Calculated properties

Crystal  Symmetry  Case  Functional  Remark  Surface energy [J m⁻²]
(114)-oriented Ru2ZrY surface  P4/mmm  -  r²SCAN  -  2.2
Sc3ZnO  Pm-3m  (110) surface  r²SCAN  -  1.7
(100)-oriented TlRbSe3 surface  P21/c  -  r²SCAN  perhaps lowered by a distortion  0.1
(111)-oriented antiperovskite PdCo3N surface  -  -  r²SCAN  -  1.9
La2In  P-6m2  (10-12) surface  r²SCAN  -  0.8
(100)-oriented L12 AgCu3 surface  -  -  RPBE  -  1.0
(001)-oriented MgCu2SiTe3Se surface  Cm  -  r²SCAN+rVV10  may be polar  1.0
Pd4AuCd3  Pmmm  (010) surface  r²SCAN  -  1.2
(001)-oriented Pt2Nb surface  Immm  -  r²SCAN  -  2.4
Ca2ZnO3  Cmc21  (100) surface  r²SCAN  -  0.9
(10-2)-oriented Sn15CH64 surface  P1  -  r²SCAN+rVV10  -  0.1
Zr3Si2  P4/mbm  (100) surface  r²SCAN+rVV10  -  2.4
Cu2InBSe4  I-4  (101) surface  r²SCAN+rVV10  -  0.5
(01-12)-oriented In2Cd2O5 surface  R3m  -  r²SCAN  may be polar  1.0
(111)-oriented Rh7BiBa8F40 surface  P-1  -  r²SCAN  may be polar  0.6
(31-1)-oriented Ta3ZrC4 surface  C2/m  -  r²SCAN  -  1.7